Computed values

compound  space group  system  theory  isotropic ¹¹B hyperfine coupling a [MHz]  axial ¹¹B hyperfine coupling b (A∥ = a + 2b) [MHz]  quadrupole coupling eQVzz/h of ¹¹B [MHz]  net spin on the atom (in its Voronoi cell) [electrons]
h-boron nitride  P63/mmc  Be–Be complex (Be(B)–Be(B)), at the measured lattice, charge -1, spin 1/2, about C2 symmetry, nucleus: B with 3 N at 1.41 to 1.47 Å, 3.86 Å from the atom with the most spin, mean of 2 alike  DD-PBE0 on HSE06 geometries  2.32  0.99  3.71  0.003